Simulation summary

compound & symmetry & functional & remark & result & experiment \\
\hline
DySCl & #14 & r2SCAN meta-GGA & - & high-frequency relative permittivity 4.64; ε$_{ion}$ 5.96; index of refraction 2.15; optical birefringence 0.192; sub-bandgap reflectance 0.134; electronic polarizability α$_e$ 9.63 Å³ per formula unit & - \\
MgTaF$_6$ & #12 & HSE06 hybrid DFT & - & high-frequency relative permittivity 2.03; index of refraction 1.43; optical birefringence 0.003; sub-bandgap reflectance 0.031; electronic polarizability α$_e$ 7.09 Å³ per formula unit & - \\
SrSe$_2$F$_{10}$ & #15 & HSE06 hybrid DFT & - & high-frequency relative permittivity 2.45; index of refraction 1.57; optical birefringence 0.103; sub-bandgap reflectance 0.049; electronic polarizability α$_e$ 13.2 Å³ per formula unit & - \\
brannerite-type magnesium metavanadate & #12 & r2SCAN meta-GGA & - & high-frequency relative permittivity 4.67; ε$_{ion}$ 9.49; index of refraction 2.16; optical birefringence 0.375; sub-bandgap reflectance 0.135; electronic polarizability α$_e$ 13.3 Å³ per formula unit & - \\
CaCo$_3$V$_4$O$_{12}$ & #1 & r²SCAN+U and HSE06 & - & high-frequency relative permittivity 6.55; index of refraction 2.56; optical birefringence 0.145; sub-bandgap reflectance 0.192; electronic polarizability α$_e$ 30.8 Å³ per formula unit; maximum polar-mode LO frequency ω$_{LO}$ 829 cm-1 & - \\
Na3Mn(CO3)(PO4) & P21/m & HSE06 hybrid DFT & - & high-frequency relative permittivity 2.43; index of refraction 1.56; optical birefringence 0.057; sub-bandgap reflectance 0.048; electronic polarizability α$_e$ 11.9 Å³ per formula unit & refractive index = 1.563 (sidorenkite, at 589 nm) \\
BaCaCoO$_4$ & #11 & HSE06 hybrid DFT & - & high-frequency relative permittivity 3.76; index of refraction 1.94; optical birefringence 0.081; sub-bandgap reflectance 0.102; electronic polarizability α$_e$ 12.7 Å³ per formula unit & - \\
tantalum oxyphosphate & #9 & HSE06 hybrid DFT & - & high-frequency relative permittivity 3.47; index of refraction 1.86; optical birefringence 0.252; sub-bandgap reflectance 0.091; electronic polarizability α$_e$ 9.59 Å³ per formula unit & - \\
vanadium(II) bromide & #164 & r²SCAN+U+rVV10 and HSE06 & - & high-frequency relative permittivity 3.79; ε$_{ion}$ 0.94; index of refraction 1.95; optical birefringence 0.192; sub-bandgap reflectance 0.103; electronic polarizability α$_e$ 8.83 Å³ per formula unit & - \\
thallium chlorate & #160 & HSE06 hybrid DFT & - & high-frequency relative permittivity 3.10; index of refraction 1.76; optical birefringence 0.130; sub-bandgap reflectance 0.076; electronic polarizability α$_e$ 8.40 Å³ per formula unit & - \\
KIn(C$_2$O$_4$)$_2$·4H$_2$O & #88 & HSE06 hybrid DFT & - & high-frequency relative permittivity 2.37; index of refraction 1.54; optical birefringence 0.001; sub-bandgap reflectance 0.045; electronic polarizability α$_e$ 19.9 Å³ per formula unit & - \\
Y2MoO5 & Pnma & r²SCAN+U and HSE06 & - & high-frequency relative permittivity 4.94; ε$_{ion}$ 11.9; index of refraction 2.22; optical birefringence 0.069; sub-bandgap reflectance 0.144; electronic polarizability α$_e$ 12.3 Å³ per formula unit & - \\
SnGe$_4$Te$_4$Se & #160 & r²SCAN and r²SCAN+rVV10 & - & high-frequency relative permittivity 34.1; ε$_{ion}$ 50.1; index of refraction 5.84; optical birefringence 0.603; sub-bandgap reflectance 0.501; electronic polarizability α$_e$ 59.6 Å³ per formula unit & - \\
SrTi(AsO$_4$)$_2$ & #12 & r2SCAN meta-GGA & has imaginary modes & high-frequency relative permittivity 3.56; index of refraction 1.89; optical birefringence 0.087; sub-bandgap reflectance 0.094; electronic polarizability α$_e$ 18.3 Å³ per formula unit; maximum polar-mode LO frequency ω$_{LO}$ 959 cm-1 & - \\
lithium hexafluoroaurate & #148 & HSE06 hybrid DFT & - & high-frequency relative permittivity 2.63; index of refraction 1.62; optical birefringence 0.005; sub-bandgap reflectance 0.056; electronic polarizability α$_e$ 8.15 Å³ per formula unit & - \\
K$_3$NiO$_2$ & #136 & HSE06 hybrid DFT & - & high-frequency relative permittivity 3.02; index of refraction 1.74; optical birefringence 0.043; sub-bandgap reflectance 0.073; electronic polarizability α$_e$ 12.1 Å³ per formula unit & - \\
vanadium dioxide & #2 & HSE06 hybrid DFT & - & high-frequency relative permittivity 5.00; index of refraction 2.24; optical birefringence 0.297; sub-bandgap reflectance 0.146; electronic polarizability α$_e$ 4.81 Å³ per formula unit & VO2 (P21/c): electronic permittivity = 9.7, refractive index = 2.76 (at 3400 nm) \\
Mg2AsN3 & Cmc21 & r2SCAN meta-GGA & - & high-frequency relative permittivity 4.41; ε$_{ion}$ 4.25; index of refraction 2.10; optical birefringence 0.069; sub-bandgap reflectance 0.126; electronic polarizability α$_e$ 9.12 Å³ per formula unit & - \\
ScVPt$_2$Sn$_2$ & #31 & HSE06 hybrid DFT & - & high-frequency relative permittivity 32.4; index of refraction 5.69; optical birefringence 0.499; sub-bandgap reflectance 0.492; electronic polarizability α$_e$ 26.5 Å³ per formula unit & - \\
MgMnSi$_2$O$_6$ & #15 & r²SCAN+U and HSE06 & - & high-frequency relative permittivity 2.79; ε$_{ion}$ 4.49; index of refraction 1.67; optical birefringence 0.008; sub-bandgap reflectance 0.063; electronic polarizability α$_e$ 10.2 Å³ per formula unit & MgMnSi2O6 (kanoite, P21/c): refractive index = 1.717 (at 589 nm, middle principal value, natural, Mn1.02Mg0.88Fe0.10) \\
C$_4$H$_6$Mn$_2$O$_6$ & #14 & HSE06 hybrid DFT & - & high-frequency relative permittivity 2.70; index of refraction 1.64; optical birefringence 0.105; sub-bandgap reflectance 0.059; electronic polarizability α$_e$ 14.7 Å³ per formula unit & - \\
scandium fluoride & #191 & r2SCAN meta-GGA & - & high-frequency relative permittivity 2.01; ε$_{ion}$ 4.62; index of refraction 1.42; optical birefringence 0.009; sub-bandgap reflectance 0.030; electronic polarizability α$_e$ 4.29 Å³ per formula unit & ScF3 (Pm-3m): refractive index = 1.401 (at 589 nm, only one index listed) \\
BaSc$_2$Ge$_3$O$_{10}$ & #11 & r2SCAN meta-GGA & - & high-frequency relative permittivity 3.53; ε$_{ion}$ 8.36; index of refraction 1.88; optical birefringence 0.059; sub-bandgap reflectance 0.093; electronic polarizability α$_e$ 23.2 Å³ per formula unit & - \\
CdZn$_4$Te$_5$ & #156 & r²SCAN and r²SCAN+rVV10 & - & high-frequency relative permittivity 7.62; ε$_{ion}$ 2.49; index of refraction 2.76; optical birefringence 0.043; sub-bandgap reflectance 0.219; electronic polarizability α$_e$ 48.2 Å³ per formula unit & - \\